First-principles data

formula	system	theory	remark	result
the reaction chd* → cyclo[CH2CHCHCHCHCH]* + H* on Mo(321)	chd: 1,3-cyclohexadiene	rev-vdW-DF2	not checked against measurements	reaction energy E_rxn, non-interacting separate adsorbates -0.51 eV
clean (0001) facet of Ru	reaction Mo(PhEt)2 → C16H19Mo* + H* (by C-H scission; Mo(PhEt)2 = bis(ethylbenzene)molybdenum), 1.01 nm² of surface per supercell	RPBE//r2SCAN+rVV10	not checked against measurements; a structure isn't fully relaxed	energy of the adsorbed products relative to the separated reactants, with surface annealing 0.28 eV